{"compound": "orthorhombic SnCd2O4", "system": "(010) face, 10.0-Å-thick slab", "method": "PBE+D3(BJ)", "electron affinity [eV]": 5.18}
{"compound": "monoclinic BiSbTe3", "space_group": "#11", "system": "isolated sheet, 1 layer thick", "method": "PBE+D3(BJ)", "electron affinity [eV]": 4.21}
{"compound": "alpha-quartz SiO2", "system": "(0001) face, 9.1-Å-thick slab", "measured": "SiO2 (amorphous): electron affinity 0.9 eV (300 K, approximate)", "method": "vdW-DF-cx", "electron affinity [eV]": 4.77}
{"compound": "wurtzite InAs", "space_group": "#186", "system": "(10-10) face, 11.2-Å-thick slab", "measured": "InAs (cubic, F-43m): electron affinity 4.9 eV", "method": "PBE0+D3(BJ)", "electron affinity [eV]": 3.71}
{"compound": "orthorhombic ordered Ga0.6Al0.4As", "space_group": "#44", "system": "(100) face, 8.1-Å-thick slab", "method": "PBEsol+D3(BJ)", "electron affinity [eV]": 4.07}
{"compound": "w-BN", "space_group": "#186", "system": "(11-20) face, 5.1-Å-thick slab", "measured": "BN (cubic, F-43m): electron affinity -0.3 eV", "method": "r²SCAN", "electron affinity [eV]": 2.28}
{"compound": "In2AlP3", "space_group": "I-4m2", "system": "(100) surface, 8.1 Å film", "method": "HSE06@PBE", "electron affinity [eV]": 3.82}
{"compound": "tetragonal SiS2", "system": "(110) face, 9.7-Å-thick slab", "method": "GGA-PBE", "electron affinity [eV]": 4.28}
{"compound": "tetragonal SnPb4Se5", "space_group": "#139", "system": "(100) face, 4.4-Å-thick slab", "method": "GGA-PBE", "electron affinity [eV]": 3.32}
{"compound": "monoclinic AlGa3P2As2", "space_group": "#8", "system": "(010) face, 9.8-Å-thick slab", "method": "r²SCAN", "electron affinity [eV]": 4.36}
{"compound": "wurtzite CdS", "space_group": "P63mc", "system": "(11-20) surface, 10.3 Å film", "measured": "CdS (P63mc): electron affinity 4.5 eV (approximate value)", "method": "r²SCAN+rVV10", "electron affinity [eV]": 4.19}
{"compound": "NaCl-type MgSe", "system": "(001) face, 16.3-Å-thick slab", "method": "GGA-PBE", "electron affinity [eV]": 3.35}